| Formula | Symmetry | System | Functional | net spin moment [μB per atom] | measured |
|---|---|---|---|---|---|
| hexagonal BiMn | No. 194 | (0001) plane strained biaxially by +2.4% | rVV10 | 1.75 | unstrained BiMn (NiAs type, low-temperature phase, P63/mmc): saturation moment per atom = 1.92 μB |